[rev-vdW-DF2] α-cristobalite SiO₂(101) surface with 4.9 single silanol groups per nm², band of the bend of OH bonded to Hf (mixed with the torsion of OH bonded to Si; one mode per cell) at the reacting site after the step O-HfCl3* + H2O → O-HfCl2(OH)* + HCl (earlier: HfCl4 binds at O-H and loses Cl as HCl), 1.6 nm² surface cell (remark: not checked against measurements; the product may have lower forms): per-cell infrared absorption intensity for light polarized normal to the surface = 18 km/mol
[GGA-PBEsol] β-Si₃N₄(0001) functionalized with NH₂ at 6.0/nm² and NH at 6.0/nm², band of the symmetric C-H stretch of CH3 bonded to Si (3 modes per cell) at the reacting site after the step N-H* + SiMe3Cl → N-SiMe3* + HCl, 1.5 nm² surface cell (remark: not checked against measurements; the product may have lower forms; rough, from few k-points): total in-plane IR intensity per cell (both components added) = 22 km/mol
[GGA-PBEsol] H/Si(001)-(2×1) (fully covered apart from the reacting sites), band of the Si-H stretch of SiH bonded to Cl and two Si (one mode per cell) at the reacting site before the step Cl* + H* → HCl(g) (with one atom from each of two neighbouring top atoms that aren't dimerised (SiH-Cl and GeH-H); each site atom also has an outer H), 2.4 nm² surface cell (remark: not checked against measurements; rough, from few k-points): total in-plane IR intensity per cell (both components added) = 280 km/mol
[GGA-PBEsol] hydroxyl-covered (0001) face of alpha-Al₂O₃ with 15.3 bridged OH groups/nm², band of the antisymmetric Mo-F stretch of F bonded to Mo (mixed with the bend of OH bonded to two Al; the higher in wavenumber of 2 such; one mode per cell) at the reacting site after the step O-H* + MoF6 → O-MoF5* + HF, 1.4 nm² surface cell (remark: not checked against measurements; the product may have lower forms; less sure, as it couples to atoms that were held; rough, from few k-points): total in-plane IR intensity per cell (both components added) = 180 km/mol